Simulation summary

Within DFT (r2SCAN), ReO3/AlGaN2(0001) is found to have a specific interface energy γi of -2.45 J m⁻².